DFT results

PBEsol in Quantum ESPRESSO on r2SCAN+rVV10 geometries run on shorted BaTiO3-based FeCAP (P4mm phase, (001) orientation) with Ag(001) electrodes, 17 cation planes thick, ending in TiO2, fcc Ag strained to fit the film, abrupt single-domain model (remark: not checked against measurements; sensitive to the k-mesh; sensitive to spin; carriers spilled into the film in r2SCAN+rVV10, so barriers and fields reflect a pinned band edge, not the interface) finished: electric field in the film perpendicular to the interfaces (positive in the polarisation direction) = -0.3 MV/cm
r2SCAN+rVV10//rev-vdW-DF2 run on the reaction HCOOH* → HCO* + OH* on Ru(0001) precovered with 5.9 O per nm², 1.02 nm² cell (remark: the same calculation in rev-vdW-DF2 missed its lab check on clean surfaces' barriers; the barrier may be too high, as the path starts above the reactants' lowest state; any barrier to entering the layer is left out) finished: E_TS − E(gas-phase reactant) = -0.32 eV